Calculated properties

r2SCAN meta-GGA gives the Te–vacancy complex (Te_As–Vac_In) in CuAu-type InGaAs2 (chemically ordered alloy, most stable configuration at every charge state) (remark: not checked against measurements) a lowest principal value of the elastic dipole tensor for q = -2, EF = E_VBM (positive = expansive) of -8.9 eV, an elastic dipole tensor, middle principal component, q = -2, EF at VBM, positive if the defect expands the lattice of -7.7 eV and a highest elastic dipole principal value for the defect with charge -2, Fermi level at the top of the valence band (expansion positive) of -1.5 eV.
r2SCAN meta-GGA gives Sn substituting for Ga together with added F near the amorphous SiO2/amorphous InGaZnO4 interface (structural model 2) (3.9 Å from interface 1 on the amorphous InGaZnO4 side) (remark: one site in one model; its depth differs with its charge; not checked against measurements) a F binding energy relative to interstitial F 7.0 Å into a-InGaZnO4, positive if bound, EF at the VBM of a-InGaZnO4 of -0.04 eV.
transition-state theory on r²SCAN+rVV10 with PBEsol's prefactor predicts that a single Cu adatom at an A step (with a square microfacet) of Zr(0001) (remark: this method missed its lab check on barriers; the slab's magnetism may be an artefact; only a scale, as the barrier is under 3 kT) has a rate constant k(25 °C) per path for terrace hops of 1.1e+11 s⁻¹, a rate constant k(100 °C) per path for terrace hops of 2e+11 s⁻¹, a rate constant k(250 °C) per path for terrace hops of 3.7e+11 s⁻¹ and a rate constant k(400 °C) per path for terrace hops of 5.3e+11 s⁻¹.
HSE06 on r²SCAN+rVV10 geometries gives cubic zinc-blende BeO with 41.7% of the cations substituted by Mg (fully relaxed, single Be28Mg20O48 SQS) (remark: this method missed its lab check) a calculated band gap (counting any defect levels) of 6.6 eV.
RPBE on r²SCAN+rVV10 geometries gives the Ru(0001)/w-Al0.67Sc0.33N(0001)/Ru(0001) junction in short circuit (8 cation planes thick, ordered alloy with zigzag chains of the rarer cation, hcp Ru strained to fit the film, abrupt single-domain model, with 2/3 N added for each outermost cation at its top interface) (remark: not checked against measurements; such voltages were far off in lab checks, mostly with the wrong sign) a (φn^top − φn^bottom)/e at zero displacement field of 0.69 V.
HSE06 on r²SCAN geometries predicts that an O atom (bonded to 2 Ga and 1 Zn; 3.00 Å from the defect) at an O vacancy with one H 2.3 Å away (charge -1; as H on metal; the missing O was bonded to 2 Ga and 1 Zn; the metals nearest to the vacant site are Ga at 1.6 Å, Ga at 1.8 Å, Zn at 2.5 Å, Zn at 2.9 Å and Zn at 3.3 Å) in amorphous ternary oxide containing gallium and zinc in a mole ratio of 1 to 5 (remark: such values missed their lab check; a learned potential made the glass; metals trap two of the electrons, and in HSE06 such forms are almost never as stable as charge +1) has a ¹⁷O quadrupole coupling C_Q (eQV_zz/h) of -3.74 MHz.
harmonic transition-state theory on rev-vdW-DF2 gives the reaction Pt(CH3)3(Cp)* + H* → Pt(CH3)3* + CpH* on Pt(111) (remark: this method missed its lab check on barriers; only an estimate, as no saddle converged) a log10 of the forward rate constant in site⁻¹ s⁻¹ at 200 °C and unit coverages of 6.8, a log10 of the forward rate constant in site⁻¹ s⁻¹ at 300 °C and unit coverages of 8.1, a log10 of the forward rate constant in site⁻¹ s⁻¹ at 400 °C and unit coverages of 8.9 and a log10 of the reverse rate coefficient in s⁻¹ per surface site at 300 °C, for unit coverages of the reacting species of -9.5.
PBE0-D4//rev-vdW-DF2 gives solid Cr(C5H5)(CO)3H (molecular crystal, space group P21/c, 4 formula units per primitive cell) (remark: the same calculation in rev-vdW-DF2 missed its lab check on differences between like compounds; melting and decomposition are ignored; this method overstates metal-organics' vapor pressures, on average over tenfold) a log10 VP (Pa, 0 °C) of 0.7, a log10 VP (Pa, 25 °C) of 1.9, a log10 VP (Pa, 50 °C) of 3.0, a log10 VP (Pa, 100 °C) of 4.6 and a sublimation temperature at 1 Torr vapor pressure of 302 K.
r²SCAN+rVV10 gives wurtzite-structure AlN with 6.25% cation-site occupancy by zirconium and 2.08% charge-compensating metal-site vacancies ((0001) film under -1% biaxial strain, one quasirandom Al44Zr3N48 supercell, lowest of the unconstrained polarization-reversal paths found, 48 f.u. reversed) a cell volume per cation at the saddle point of 21.40 Å³, a c/a (TS) of 1.631 and a calculated band gap (at the transition state) of 2.7 eV.
r2SCAN meta-GGA gives the Mn_Ni substitutional defect at the NiAl(110)/Ru(0001) coincidence-lattice interface (lowest-energy site, 1 solute atom per 0.93 nm², 8:15 coincidence of surface unit cells, 30° in-plane rotation, Ru strained by -0.2% and -2.2%) (remark: an idealized interface, with no sites tried inside the Ru) a distance from the Mn solute to the nearest Ru atom of 2.39 Å, a distance from the Mn solute to the nearest Ni atom of 2.44 Å, a distance from the Mn solute to the nearest Al atom of 2.53 Å, a Q_Bader(Mn solute) of 0.10 e, a Hirshfeld-projected local moment on the Mn impurity atom of 3.38 μ_B and a V_Vor(Mn solute) of 13.4 Å³.
harmonic transition-state theory on RPBE//rev-vdW-DF2 predicts that the formation of MoBr* and HBr* from MoBr2* and H* on Si-terminated MoSi2(10-11) (hexagonal phase) has a log10 of the forward rate constant in site⁻¹ s⁻¹ at 200 °C and unit coverages of 1.7, a log10 of the forward rate constant in site⁻¹ s⁻¹ at 300 °C and unit coverages of 3.7, a log10 of the forward rate constant in site⁻¹ s⁻¹ at 400 °C and unit coverages of 5.2 and a log10 of the reverse rate coefficient in s⁻¹ per surface site at 300 °C, for unit coverages of the reacting species of 11.0.
r2SCAN meta-GGA predicts that Zn migration by the vacancy mechanism in NbAl3 [I4/mmm] (on Al's site, paired with a vacancy of Al) has a Bader charge on Zn at the saddle point of -0.44 e, a Zn magnetic moment at the saddle point of 0 μ_B, a relaxation volume at the saddle point of -0.3 Å³, a d_min(Zn-Al) at the TS of 2.56 Å and a d_min(Zn-Nb) at the TS of 2.65 Å.
r²SCAN+rVV10 predicts that the reaction ZrCp(NMe2)3 → Zr(C5H5)(NMe2)2* + NMe2* (dissociative adsorption) on bare TiN(100) facet (surface supercell of 1.16 nm²) (remark: a structure isn't fully relaxed; crowded by its periodic images; its electronic state is in doubt) has a Bader net atomic charge on the reacting Ti atom, transition state of 1.89 e, a Bader net atomic charge on the reacting Zr atom, transition state of 1.95 e and a Bader net atomic charge on the reacting N atom, transition state of -1.19 e.
r²SCAN ΔSCF on r²SCAN+rVV10 geometries predicts that a Br atom (in Br3Si; bonded to Si, and to Hf of the surface; one of 2 alike) of reacted SiBr4 (split into Br3Si (on Hf and O) and Br (on Hf)) on hydroxylated monoclinic HfO2(-111), with 2.3 terminal OH and 2.3 bridging OH per nm² (coverage 0.76 per nm²) (remark: its lab check passed, but had no case like this; other products may be lower) has a Br 3d5/2 BE (vs. E_vac of the adsorbate-free surface, one-point calibration to experiment) of 74.71 eV.
r2SCAN meta-GGA gives Li substituting for Al (Li_Al) in Al1 N1 (net magnetization 3 μB (q = +1), 2 μB (q = 0), metastable geometry for q = 0) (remark: the spin is unsure; such values missed their lab check) an effective mode energy in charge state +1, one-dimensional +1/0 configuration coordinate of 42 meV, a Franck–Condon relaxation energy in charge state 0 after a vertical transition from charge state +1 of 0.51 eV, a Huang–Rhys factor S for relaxation in charge state 0 from the geometry of charge state +1 of 7.8 and an effective mode energy in charge state 0, one-dimensional +1/0 configuration coordinate of 52 meV.
r²SCAN+rVV10 gives the reaction HfCl* + F* + SiCl4(g) → HfCl2* + SiFCl3(g) at a top Hf atom (originally bonded to 6 F) on HfF4(-111) (1.78 nm² cell) (remark: not checked against measurements) a ligand uptake energy (negative = exothermic) of -0.32 eV.
DFT-LDA gives w-AlN with 2.08% As on the anion sublattice (fully relaxed Al48N47As supercell) a longitudinal sound velocity v33^D of 10.75 km/s.
PBEsol with a finer k-mesh on r²SCAN+rVV10 geometries predicts that the short-circuited TiN(111)/Pca2_1-Hf0.5Zr0.5O2(001)/TiN(111) heterostructure with each electrode terminated by its Ti plane (8 cation planes thick, ordered alloy, rock-salt TiN strained to fit the film, abrupt single-domain model, polarization counted from cubic fluorite, with Nb in place of all the outermost cations and 1/2 O added for each outermost cation at its top interface, at the top electrode) (remark: the same calculation in r2SCAN+rVV10 missed its lab check; includes any change in the interface's bonding) has a change in the interfacial barrier EC − EF on ferroelectric switching (P away from minus toward the electrode) of 0.29 eV.
r2SCAN meta-GGA gives a Si dangling bond (backed by three C) with added OH near the interface of Al2O3 on 4H-SiC(0001) (0.9 Å inside 4H-SiC from interface 1, Al2O3/4H-SiC on the (0001) Si face) (remark: one site in one model; the site was built around H, so may be tight; a lower structure may be missing; its depth differs with its charge; not checked against measurements) a BE relative to a free OH radical (positive = bound), charge state 0 initial and final of 5.90 eV, a binding energy (positive if bound) relative to a free OH radical (Fermi level at the VBM of 4H-SiC) of 4.77 eV, a binding energy (positive if bound) relative to a free OH radical (Fermi level at mid-gap of 4H-SiC) of 5.90 eV and a binding energy (positive if bound) relative to a free OH radical (Fermi level at the CBM of 4H-SiC) of 5.43 eV.
CCSD(T)//ωB97X-D3(BJ) gives the gas-phase dissociative electron attachment e⁻ + Cr(acac) → Cr⁻ + acac (acac: acetylacetonato) (remark: not checked against measurements) a thermochemical threshold at 0 K of 3.01 eV.
r²SCAN+rVV10 predicts that the band of the antisymmetric N-C stretch of CH2 bonded to C and N (mixed with the skeletal bend at CH2 bonded to two C; 2 modes per cell) at the reacting site after the step O-H* + SiMe3(NC4H8) → O-SiMe2(NC4H8)* + CH4 on amorphous SiO2 with 4.1 OH per nm² (1.5 nm² cell) (remark: such values missed their lab check in r2SCAN+rVV10; one small patch, and a learned potential made the glass; the product may have lower forms) has an intensity-weighted harmonic frequency ΣI_iω_i/ΣI_i of 1060 cm-1.
RPBE//r²SCAN+rVV10 gives the reaction CCTBA → CO* + C11H10Co2O5* (dissociative adsorption) on Cu(111) clean surface (surface supercell of 0.88 nm²) (remark: not checked against measurements) a reaction energy from separated reactants to product of 1.12 eV.
r²SCAN+rVV10 gives the band of the Ga-O stretch of OH bonded to Ga (mixed with the bend of OH bonded to two Zn; the lower in wavenumber of 2 such; 2 modes per cell) at the reacting site before the step O-H* + HfCl4 → O-HfCl3* + HCl on amorphous InGaZnO4 with 6.9 OH per nm² (1.2 nm² cell) (remark: such values missed their lab check in r2SCAN+rVV10; one small patch, and a learned potential made the glass) a minimum harmonic wavenumber among the band's modes of 616 cm-1, an ω_harm (highest mode of the band) of 635 cm-1, a harmonic vibrational frequency for an electric field normal to the surface of 623 cm-1 and a harmonic vibrational wavenumber for polarisation in the surface plane of 616 cm-1.
DD-PBE0 on r²SCAN geometries predicts that an excess Ti atom in non-crystalline Si3N4 (ensemble mean over amorphous models, lowest-energy site in each) (remark: not checked against measurements; a learned potential made the glass; the guest binds to a flaw of the glass in some cells) has a (4+/3+) thermodynamic transition level above the valence band edge of 0.22 eV and a (+/0) thermodynamic transition level above the valence band edge of 2.81 eV.
LAK ΔSCF on r²SCAN geometries predicts that an O atom (of a hydroxyl; neighbours Ga at 1.89 Å (which has 4 O), Zn at 2.07 Å (4 O); H at 0.968 Å; 0.97 Å from the defect) at interstitial H (charge -1; as a hydroxyl; nearest metals Ga at 2.4 Å, Zn at 2.6 Å, Zn at 2.7 Å, Zn at 3.1 Å and Ga at 3.2 Å) in amorphous Ga-Zn oxide (Ga:Zn = 2:1) (remark: a learned potential made the glass; metals trap two of the electrons; without the cell's charged background, about 0.2 eV higher per unit of positive charge) has an O 1s binding energy relative to the average for oxygen in the defect-free film of 1.44 eV.
ωB97X-D3(BJ) predicts that the vapor-phase ligand metathesis of SnCl4 with Ga(CH3)3 giving Sn(CH3)Cl3 and Ga(CH3)2Cl has a length of the reacting Sn–Cl bond in the first reactant of 2.28 Å, a Mayer bond order of the first reactant's reacting tin–chlorine bond of 1.04, a Hirshfeld charge q_Sn in reactant 1 of 0.56 e, a length of the reacting Ga–C bond in the second reactant of 1.97 Å, a Ga-C Mayer BO (reacting bond, reactant 2) of 1.03 and a gallium partial charge in reactant 2 (Hirshfeld scheme) of 0.52 e.
DD-PBE0 on HSE06 geometries gives B on Ga's site next to interstitial Ga in wurtzite GaN [P63mc] (charge 0, spin 1/2, about Cs symmetry, nucleus: Ga with 4 N at 1.97 to 2.01 Å, 2.5 Å from the atom with the most spin) an e²qQ/h for ⁶⁹Ga of 11.7 MHz and a Voronoi spin population of the atom of 0.013 electrons.
LAK on r²SCAN geometries predicts that an O atom (neighbours Ga at 1.93 Å (which has 4 O), Ga at 1.93 Å (4 O), Zn at 2.08 Å (3 O), Zn at 2.23 Å (4 O); 4.88 Å from the defect) at an O vacancy holding one H (charge 0; as H on metal; the missing O was bonded to 1 Ga and 3 Zn; nearest metals Ga at 1.7 Å, Zn at 2.0 Å, Zn at 2.8 Å, Zn at 3.1 Å and Ga at 3.5 Å) in amorphous Ga-Zn oxide (Ga:Zn = 1:2) (remark: not checked against measurements; a learned potential made the glass; the structure isn't a minimum in HSE06; it may ionize in a larger cell; this form is never the stable one in HSE06) has an isotropic component of the ¹⁷O hyperfine tensor of -98.0 MHz, a smallest-magnitude principal value of the ¹⁷O hyperfine tensor of -91.0 MHz, an intermediate-magnitude principal component of the oxygen-17 hyperfine interaction of -91.0 MHz and a ¹⁷O hyperfine principal value (largest in magnitude) of -111 MHz.
harmonic transition-state theory on optB88-vdW//rev-vdW-DF2 gives the formation of Al(N(CH3)2)* and F* from Al(N(CH3)2)F* on the Al-terminated (100) facet of NiAl (remark: the same calculation in rev-vdW-DF2 missed its lab check on barriers) a 200 °C forward rate constant, log10(k/s⁻¹) of 6.6, a 300 °C forward rate constant, log10(k/s⁻¹) of 7.6, a 400 °C forward rate constant, log10(k/s⁻¹) of 8.3 and a log10 of the reverse rate coefficient in s⁻¹ per surface site at 300 °C, for unit coverages of the reacting species of 7.8.
r²SCAN+rVV10 predicts that a t-Hf0.5Zr0.5O2 (101) slab in vacuum (P42/nmc, 6 cation layers) (3.6 × 3.6 × 5.2 Å indexing cell, Hf,Zr alternating planes, bare, 1 Be_Hf with 1 V_O per 45 Å² cell, surface-cation-layer dopants) (remark: this method missed its lab check; the doped film is only metastable; the doped film is only metastable with the dopants in the middle; includes a rearrangement of a face with the dopants in the middle) has a Be segregation energy relative to the film center, negative when favorable of -1.528 eV per Be.
r²SCAN+rVV10//rev-vdW-DF2 gives the reaction Ir(EtCp)(chd)* + O* → Ir(cyclo[C(CHCH3)CHCHCHCH])(chd)* + OH* on Ir(211) precovered with 7.7 O per nm² (1.82 nm² cell, chd: 1,3-cyclohexadiene) (remark: the same calculation in rev-vdW-DF2 missed its lab check on clean surfaces' barriers; an adsorbate's ring lies on the surface, and has nearly left its metal) an activation energy Ea (reference: reactants adsorbed separately) of 1.95 eV.
rev-vdW-DF2 gives aniline adsorbed on bare TaC(100) (coverage 0.78 per nm², intact) a closest bonding distance of adsorbate N to surface Ta of 2.41 Å.